First-principles data

compound, symmetry, theory, result
orthorhombic InAuO, Cmme, r²SCAN, V/N 20.3 Å3/atom
cubic YGa₃N₄, Pm3̄m, SevenNet-0 (machine-learned potential), VRH shear modulus G 102.0 GPa; Young's modulus E in the Hill approximation 262.0 GPa; elastic stiffness coefficient c11 328.3 GPa; elastic stiffness coefficient c12 139.3 GPa; elastic stiffness coefficient c44 107.3 GPa; ν (Hill average) 0.284
cubic LiPb₂ReO₆, Fm3̄m, MACE-MPA-0 (machine-learned potential), polycrystalline longitudinal sound velocity 3.528 km/s; aggregate shear-wave velocity V_S 1.673 km/s; θ_D from elastic constants 239.1 K
monoclinic Zr₃TiPt₄Si₄, Pm, r²SCAN, minimum distance from Pt to its nearest neighbors 2.424 angstrom; maximum first-shell Pt–neighbour separation r_max 3.061 angstrom